Computed values

dissociation of adsorbed AlCl3F into adsorbed AlCl3 and F on the Al/Ru-terminated RuAl(110) surface by rev-vdW-DF2 (remark: DFT didn't follow the whole path) → Al-F separation at the saddle point for the dissociating bond 2.20 angstrom, modulus of the imaginary harmonic frequency of the transition structure on a rigid slab 88 1/cm, net Bader charge of the adsorbate at the transition state -0.91 e, ZPE(TS) − ZPE(reactant state) -0.04 eV